Compound  System  Theory  ²⁷Al C_Q [MHz]  Voronoi spin population of the atom [electrons]
wurtzite AlN  Hf_{Al}–S_{N} complex, charge 0, spin 1, about C3v symmetry, nucleus: Al with 4 N at 1.89 to 1.93 Å, 4.39 Å from the atom with the most spin  PBEsol on HSE06 geometries  4.34  0.012